Calculated properties

When beta-lead orthophosphate is calculated with r2SCAN meta-GGA, the theoretical VBM–CBM gap is 3.8 eV.

We ran r2SCAN meta-GGA on Lu₂Au₂Al [No. 127] and found that its formation energy from the elements is -0.8 eV/atom.

We ran r2SCAN+rVV10 on KNbCl₆ (potassium hexachloroniobate(V)) [No. 149] and found that its formation energy from the elements is -1.7 eV/atom.

When hexagonal nickel(II) selenide [No. 194] is calculated with DFT (PBE), the net magnetic moment μ is 0.0 μ_B/atom.

When HfGeO₄ (hafnium germanate) [No. 88] is calculated with G0W0@r2SCAN, the lowest direct QP gap from one-shot GW starting from r2SCAN is 6.91 eV and the offset of the smallest direct gap above the band gap in G0W0 starting from r2SCAN is 0.10 eV.

We ran DFT (PBE) on Zr₂Ni₇ [No. 12] and found that its density is 8.42 g cm⁻³, its decomposition energy (negative if stable) is -12 meV per atom, its atomisation energy per atom is 5.52 eV/atom and its DOS at E_F is 0.86 per eV per atom.

We ran r2SCAN+U on CrOF₂ [No. 141] and found that its formation energy from the elements is -2.4 eV/atom.

When La₂CoMnO₆ (lanthanum cobalt manganite) [No. 51] is calculated with r2SCAN meta-GGA, the density is 6.93 g cm⁻³, the decomposition energy (negative if stable) is 25 meV per atom, the atomisation energy per atom is 6.09 eV/atom and the DOS at E_F is 0.10 per eV per atom.